Calculated properties

At the PBEsol on HSE06 geometries level, an O vacancy defect complexed with a Ga atom occupying a Hf lattice site in ordered Hf0.5Zr0.5O2 [Pc] (polar orthorhombic phase, Hf and Zr in alternate (001) planes, charge +2, spin 1/2, on the O site with 2 Hf and 1 Zr at a mean 2.11 Å, about C1 symmetry, nucleus: Ga with 5 O at 1.88 to 2.12 Å, part of the defect, 2.01 Å from the atom with the most spin) (remark: the sign means little, as η is near 1) shows a ⁶⁹Ga quadrupole coupling constant of 15.9 MHz. According to optB88-vdW//rev-vdW-DF2, the reaction Ni(CO)4* → Ni(CO)3* + CO* on Ni/Si-terminated NiSi(111) precovered with 6.9 CO per nm² (supercell area of 1.16 nm²) (remark: the same calculation in rev-vdW-DF2 missed its lab check on clean surfaces' barriers; the surface itself rearranges; the layer rearranges into a higher form than its reference, and a lower one may exist) has a barrier height from the adsorbed reactant to the transition state of 0.50 eV and an ETS − E(gas-phase reactant) of -0.13 eV. At the rev-vdW-DF2 level, an ordered monolayer of the thiol C7H8S (R-SH → RS* + H*, R = benzyl, H* on a surface anion) on pristine (110) surface of rutile TiO2 (molecular coverage 5.23 nm⁻², 2 per periodic cell) (remark: sensitive to the slab's thickness; not every molecule is bonded to the surface; protons moved, so the layer isn't quite the equation's product) shows an average number of bonds to the surface of 0.5 per molecule and a bond length between the molecule's anchoring S atom and the substrate Ti of 2.38 Å. According to optB86b-vdW on r²SCAN geometries, Na diffusing by the vacancy mechanism in hexagonal TaN [P-62m] (substituting for Ta, as a complex with a vacant Ta site) (remark: not checked against measurements; may not be converged with the cell's size) has a solute–vacancy binding energy (positive = attractive) of -0.50 eV. At the r²SCAN level, V_O with NH added near the interface between amorphous SiO2 and β-Ga2O3(-201) (depth 1.0 Å in β-Ga2O3 (from interface 1)) (remark: one site in one model; the passivant doesn't stay bonded at the defect; the same calculation in HSE06 missed its lab check) shows an ε(+1/0) − E_VBM(β-Ga2O3) of 0.57 eV. At the RPBE level, substitutional Nb on the Rh site at the Σ3 (111)[1-10] symmetric tilt grain boundary of CsCl-type RhAl (1 solute atom per 0.61 nm²) (remark: not checked against measurements; the fracture surfaces are metastable) shows a solute-induced change in the work of separation per solute atom in the Rice-Wang model, lowest-energy site on either fracture surface (negative = embrittling) of -0.12 eV. At the r²SCAN level, an O atom (bonded to 3 Ga; 2.80 Å from the defect) at an O vacancy with one H 3.6 Å away (charge -1; as H on metal; the missing O was bonded to 2 Ga and 1 Zn; the metals nearest to the vacant site are Ga at 1.5 Å, Ga at 1.6 Å, Zn at 2.1 Å, Ga at 3.2 Å and Ga at 3.2 Å) in a-GaZnO (Ga:Zn = 2:1) (remark: not checked against measurements; a learned potential made the glass; metals trap two of the electrons; includes a lasting rearrangement of the glass; without the cell's charged background, about 0.2 eV higher per unit of positive charge; with the core hole its sign may differ) shows an initial-state O 1s core-level binding energy shift relative to the O average in the defect-free film of -0.15 eV and a defect-induced initial-state shift in the O 1s binding energy of the same atom of -0.14 eV. According to r²SCAN on HSE06 geometries, a Ga atom occupying a Si lattice site complexed with a Cl atom occupying a C lattice site in 4H-SiC [P63mc] (4H polytype, charge +1, spin 1/2, on the hexagonal site of C and the hexagonal site of Si, about Cs symmetry, nucleus: C with 4 Si at 1.83 to 1.91 Å, 1.83 Å from the atom with the most spin) (remark: in a test radical the isotropic part was over 25% off the all-electron value) has an A_iso(¹³C) of 30.6 MHz and a dipolar part of the ¹³C hyperfine interaction, (A∥ − A_iso)/2 of 1.66 MHz. At the ωB97X-D3(BJ) level, the gas-phase protolysis InCp + HBr → InBr + CpH shows a ΔrS(298 K, 1 bar) of 22.7 J/(mol K) and a zero-point energy correction to the reaction enthalpy of 11.6 kJ/mol. According to RPBE at r²SCAN's lattice, Si on Y's site next to Zr on Y's site in cubic Y2O3 [Ia-3] (charge 0, C1 symmetry, local vibrational mode: the 3rd highest of 3) (remark: its lab check passed, but had no case like this) has a harmonic vibrational wavenumber of 687 cm⁻¹. At the PBEsol + non-self-consistent spin-orbit coupling on rescaled r²SCAN geometries level, a freestanding 1.38-nm-thick (010)-oriented thin film of orthorhombic PdSi [Pnma] (8-monolayer film, J ∥ [001], 300 K) (remark: not checked against measurements) shows a ballistic electrical conductance per unit transverse length of 5.39 G₀/nm, a Sharvin conductance per unit area of 0.305 ×10¹⁵ S/m², a ballistic G/A as a fraction of the bulk value of 0.659 and a (σ/τ)/(σ/τ)_bulk at equal constant τ of 0.343. At the HSE06 on r²SCAN geometries level, an O atom (bonded to 4 Zn; 3.53 Å from the defect) at an O vacancy holding two H (charge 0; as two H on metals; the missing O was bonded to 1 Ga and 3 Zn; nearest metals Ga at 1.7 Å, Zn at 2.2 Å, Zn at 2.4 Å, Zn at 2.5 Å and Zn at 3.3 Å) in amorphous Ga-Zn oxide (Ga:Zn = 1:2) (remark: such values missed their lab check; a learned potential made the glass; includes a lasting rearrangement of the glass) shows a NQCC C_Q for ¹⁷O of 3.16 MHz. According to ωB97X-D3(BJ), gaseous Cu(nacnac)(NCMe)⁻ (doublet, anion of: (acetonitrile)(N,N'-dimethyl-2,4-pentanediiminato)copper) (remark: the ion is at best metastable) has a Hirshfeld charge q(Cu) of 0.30 e, a Hirshfeld charge on the N,N'-dimethyl-2,4-pentanediiminato ligand of -0.64 e, a Hirshfeld charge of coordinated acetonitrile of -0.66 e, a Hirshfeld ρs(Cu) of 0.10, a Hirshfeld spin population on the N,N'-dimethyl-2,4-pentanediiminato ligand of 0.03 and a Hirshfeld spin population of the NCMe ligand of 0.86. At the r²SCAN level, an In atom (bonded to 6 O; 3.73 Å from the defect) at interstitial H (charge -1; as H on metal; nearest metals Zn at 1.7 Å, In at 1.9 Å, In at 3.1 Å, Zn at 3.2 Å and In at 3.2 Å) in amorphous In-Ga-Zn oxide (In:Ga:Zn = 4:1:1) (remark: not checked against measurements; a learned potential made the glass; usually not the lowest form at this charge; without the cell's charged background, about 0.2 eV higher per unit of positive charge; with the core hole its sign may differ) shows an initial-state In 1s core-level binding energy shift relative to the In average in the defect-free film of -0.09 eV and a defect-induced initial-state shift in the In 1s binding energy of the same atom of -0.03 eV. According to r²SCAN+rVV10, 4.5 nm⁻² HCl adsorbed on β-Si3N4(10-10) with 4.5 nm⁻² NH2 and 4.5 nm⁻² NH (1.32 nm² supercell) has a valence band maximum of the slab's upper half relative to vacuum of -5.51 eV and a LUMO energy of the top half of the slab with respect to the vacuum level of -1.08 eV. At the optB86b-vdW level, a bilayer of SnSSe (S-Sn-Se from the bottom) on HfSe2 in AbC AcB stacking (sites lettered from the bottom, anions in capitals, strained to a common lattice) (remark: not checked against measurements; rough, as the gap is nearly or fully closed) shows an absolute VBM position (referenced to the vacuum above) of -5.353 eV and a conduction band minimum relative to the top vacuum level of -5.256 eV.